crystal, symmetry, system, functional, remark, result
sapphire (Al2O3), -, "carbon-chlorine pair (C_Al–Cl_O), charge +2, C1 symmetry", PBEsol at r²SCAN's lattice, -, mean distance from C to 3 O neighbours (for the defect's C) 1.296 Å
monoclinic HfO2, P21/c, "carbon-indium pair (C_O–In_Hf), charge +3, at a 3-fold site of O, C1 symmetry", DFT (r2SCAN), the structure may be metastable in r2SCAN, mean distance from C to 3 O neighbours (for the defect's C) 1.421 Å; net spin moment 0 μB
α-quartz SiO2, P3221, "carbon-germanium pair (C_Si–Ge_Si), charge +1, C1 symmetry", RPBE at r²SCAN's lattice, -, mean distance from C to 3 O neighbours (for the defect's C) 1.295 Å